Simulation summary

Formula & Symmetry & System & Functional & Remark & Result \\
\hline
Pt2S2SeTe & P3m1 & neutral interstitial H (H_i), 36-atom cell & vdW-DF3-opt1 & - & density of states within about 0.4 eV of the Fermi level 0.270 states/eV per atom \\
WAl5 & P6_322 & Ir dopant on an Al site (Ir_Al) (site 3 of 3), 1 in 30 & r2SCAN+SOC & - & density of states within about 0.4 eV of the Fermi level 0.264 states/eV per atom \\
MgZrRhCu & F-43m & Sc dopant on a Zr site (Sc_Zr), 1 in 8 & r²SCAN & - & density of states within about 0.4 eV of the Fermi level 0.647 states/eV per atom \\
La6RhCo & R-3 & Ru dopant on a Rh site (Ru_Rh), 1 in 4 & HSEsol & - & density of states within about 0.4 eV of the Fermi level 0.849 states/eV per atom \\
YTaCo4B4 & P4/mmm & neutral Co vacancy, 40-atom cell & HSE06 & - & density of states within about 0.4 eV of the Fermi level 0.332 states/eV per atom \\
Sc5Si3 & P6_3/mcm & In dopant on a Si site (In_Si), 1 in 12 & r²SCAN & - & density of states within about 0.4 eV of the Fermi level 0.628 states/eV per atom \\
Mn3Rh2Se8 & C2/m & Fe dopant on a Mn site (Fe_Mn) (site 1 of 2), 1 in 6 & PBEsol & not the ground state & density of states within about 0.4 eV of the Fermi level 0.606 states/eV per atom; spin polarisation near the Fermi level -5.67 %; net spin moment of the cell 17.75 μB; largest spin moment on one atom 3.966 μB \\
Zr2Ta4C5Si & Pm & neutral Ta vacancy (6-fold site), 24-atom cell & r2SCAN+SOC & - & density of states within about 0.4 eV of the Fermi level 0.277 states/eV per atom \\
Ni3Ga7 & Im-3m & neutral Ni self-interstitial (Ni_i), 40-atom cell & r²SCAN & - & density of states within about 0.4 eV of the Fermi level 0.274 states/eV per atom \\
V2Mo2Ge3Si5 & Amm2 & - & r²SCAN & - & density of states within about 0.4 eV of the Fermi level 0.342 states/eV per atom \\
orthorhombic PtSi & Pnma & Mg substituting for Si, 1 in 16 & LDA & - & density of states within about 0.4 eV of the Fermi level 0.231 states/eV per atom \\
Ru2Co3Ni & Pm & - & LDA & - & density of states within about 0.4 eV of the Fermi level 1.384 states/eV per atom; spin polarisation near the Fermi level -9.74 %; largest spin moment on one atom 1.574 μB \\
TaMo3S6Se2 & P-6m2 & As dopant on a S site (As_S) (site 3 of 3), 1 in 18 & LDA & - & density of states within about 0.4 eV of the Fermi level 0.329 states/eV per atom \\
Hf2Pd3Ag & P4mm & - & r²SCAN & - & density of states within about 0.4 eV of the Fermi level 0.371 states/eV per atom \\
Ti2CrIr & P4/mmm & Mn dopant on a Cr site (Mn_Cr), 25% Mn & PBEsol & - & density of states within about 0.4 eV of the Fermi level 0.743 states/eV per atom; spin polarisation near the Fermi level -10.67 % \\
NbWRu2O8 & Pmmm & neutral Ru vacancy (site 1 of 2), 36-atom cell & PBEsol & - & density of states within about 0.4 eV of the Fermi level 0.549 states/eV per atom \\
NbAg2 & P6/mmm & - & PBEsol & - & density of states within about 0.4 eV of the Fermi level 0.392 states/eV per atom \\
Sr2AuAl & R3m & - & BEEF-vdW & - & density of states within about 0.4 eV of the Fermi level 0.850 states/eV per atom \\
La3Pt2Ge4 & C2/m & Lu substituting for La (site 2 of 2), 16.7% Lu & r2SCAN+SOC & - & density of states within about 0.4 eV of the Fermi level 0.454 states/eV per atom \\
TiSiGe & Fdd2 & neutral Ge monovacancy (V_Ge), 36-atom cell & r²SCAN & - & density of states within about 0.4 eV of the Fermi level 0.427 states/eV per atom \\
LaCo2Ga5 & Immm & - & HSE06 & - & density of states within about 0.4 eV of the Fermi level 0.398 states/eV per atom \\
corundum-type Ti2O3 & - & - & N12-SX & - & density of states within about 0.4 eV of the Fermi level 0.114 states/eV per atom \\
Fe5NiB6 & Amm2 & P dopant on a B site (P_B) (site 1 of 4), 1 in 18 & r²SCAN & doubtful: it relaxed to a cell whose proportions differ from the given one's by over 8% & density of states within about 0.4 eV of the Fermi level 0.445 states/eV per atom; spin polarisation near the Fermi level -39.39 %; net spin moment of the cell 26.33 μB; largest spin moment on one atom 2.117 μB \\
MgNi & P6_3/mmc & - & TASK & - & density of states within about 0.4 eV of the Fermi level 0.659 states/eV per atom \\
Ta15Ru & Pm-3m & neutral O interstitial, 32-atom cell & HSE03 & - & density of states within about 0.4 eV of the Fermi level 0.883 states/eV per atom \\
Y5Sn3 & P6_3/mcm & - & HSE06 & - & density of states within about 0.4 eV of the Fermi level 0.455 states/eV per atom \\
Sr5Si2As & I4/mcm & - & MS-PBEl & - & density of states within about 0.4 eV of the Fermi level 0.299 states/eV per atom \\
Rh2WO6 & P4_2/mnm & - & HSE06 & - & density of states within about 0.4 eV of the Fermi level 0.004 states/eV per atom \\
Rh3NiAl4 & P4/mmm & - & PBEsol & - & density of states within about 0.4 eV of the Fermi level 0.365 states/eV per atom \\
CaScHf2N4 & Imma & neutral Hf monovacancy (V_Hf) (site 2 of 2), 32-atom cell & BEEF-vdW & - & density of states within about 0.4 eV of the Fermi level 0.121 states/eV per atom \\
TiCoGe & Cmc2_1 & - & r2SCAN+rVV10 & - & density of states within about 0.4 eV of the Fermi level 0.793 states/eV per atom \\
Ta2VW3 & P4/mmm & neutral vanadium on the Ta site, 24-atom cell & r2SCAN+rVV10 & - & density of states within about 0.4 eV of the Fermi level 0.789 states/eV per atom \\